DFT results

WReS6 (P4/m) by MACE-MPA-0 (machine-learned potential) -> elastic constant C$_{44}$ 7.92 GPa, Hill-averaged Poisson ratio 0.371
Sr2NbSnO6 (P4/mmm) by MACE-MPA-0 (machine-learned potential) -> elastic constant C$_{44}$ 59.09 GPa, Hill-averaged Poisson ratio 0.269, polycrystalline longitudinal sound velocity 6.288 km/s, transverse acoustic velocity v$_T$ in polycrystalline form 3.534 km/s, Θ$_D$ (elastic) 487.0 K
ScIn$_3$O$_6$ (#164) by MACE-MPA-0 (machine-learned potential) -> elastic constant C$_{44}$ 61.11 GPa, Hill-averaged Poisson ratio 0.347, polycrystalline longitudinal sound velocity 6.021 km/s, transverse acoustic velocity v$_T$ in polycrystalline form 2.911 km/s, Θ$_D$ (elastic) 407.2 K
rubidium azide (#123) by PET-OMAD-S (machine-learned potential) -> elastic constant C$_{44}$ 0.81 GPa, Hill-averaged Poisson ratio 0.390
MgZr$_2$N$_3$Cl (#123) by AM05 -> elastic constant C$_{44}$ 24.78 GPa, Hill-averaged Poisson ratio 0.306
Ti$_2$Ru$_4$RhAl$_3$ (#99) by PET-OMat-S (machine-learned potential) -> elastic constant C$_{44}$ 88.50 GPa
YInN$_2$ (#123) by DFT-r2SCAN -> elastic constant C$_{44}$ 117.8 GPa, Hill-averaged Poisson ratio 0.230, polycrystalline longitudinal sound velocity 6.739 km/s, transverse acoustic velocity v$_T$ in polycrystalline form 3.992 km/s, Θ$_D$ (elastic) 549.4 K
In5P4Sb (I-4) by MACE-MPA-0 (machine-learned potential) -> elastic constant C$_{44}$ 34.72 GPa, Hill-averaged Poisson ratio 0.319, calculated Vickers hardness (empirical relation) 3.824 GPa, polycrystalline longitudinal sound velocity 4.441 km/s, transverse acoustic velocity v$_T$ in polycrystalline form 2.289 km/s, Θ$_D$ (elastic) 250.8 K
GeSi$_{13}$ (#160) by PET-OMat-S (machine-learned potential) -> elastic constant C$_{44}$ 52.71 GPa, Hill-averaged Poisson ratio 0.218, calculated Vickers hardness (empirical relation) 8.885 GPa, polycrystalline longitudinal sound velocity 8.050 km/s, transverse acoustic velocity v$_T$ in polycrystalline form 4.834 km/s, Θ$_D$ (elastic) 580.6 K
Pd$_3$Au$_5$ (#99) by PET-OMat-S (machine-learned potential) -> elastic constant C$_{44}$ 44.67 GPa
ScMn$_2$AlAs (#107) by SevenNet-0 (machine-learned potential) -> elastic constant C$_{44}$ 20.30 GPa, Hill-averaged Poisson ratio 0.382
indium monotelluride (#194), in the InSe lattice by DFT (LDA) (remark: doubtful) -> elastic constant C$_{44}$ 16.82 GPa, Hill-averaged Poisson ratio 0.357